DFT results

Crystal, Space group, Case, Functional, Remark, Top optical phonon [cm-1]
GaInPAs, "P3m1, no. 156", +1.6% biaxial strain in the (10-10) plane, PBEsol, without LO-TO splitting, 341
Bi2Sr2O7, "Imma, no. 74", -0.5% biaxial strain in the (010) plane, PBEsol, without LO-TO splitting, 664
CdMgS2, "P4/mmm, no. 123", -, HSEsol, without LO-TO splitting, 283
Bi2OS2, "P4/nmm, no. 129", +2% biaxial strain in the (001) plane, PET-MAD-S 1.6+D3(BJ) (machine-learned potential), without LO-TO splitting, 462
barium fluosilicate (BaSiF6), "R-3m, no. 166", -, PBEsol, without LO-TO splitting, 699
VTi, "Pm-3m, no. 221", -, PBEsol, not the ground state; doubtful; without LO-TO splitting, 239
ZnLa2VO6, R-3, -, PBEsol, without LO-TO splitting, 706
HfK2TeO6, "Fm-3m, no. 225", "+2.4% uniaxial strain along [001], other dimensions held", r²SCAN+D3(BJ), without LO-TO splitting, 833